Computed values

crystal	system	functional	remark	avg. per-solute segregation energy (ref. ground-state site in bulk NiAl, negative = attractive) [eV]
F at the asymmetric 52.2° grain boundary (3 -4 0)/(2 -11 10) (Σ75) in CsCl-type NiAl	lowest arrangement found, 3.25 solute atoms per nm²	r2SCAN	not checked against measurements; the solute changed the boundary's structure; a lower structure may exist	-3.49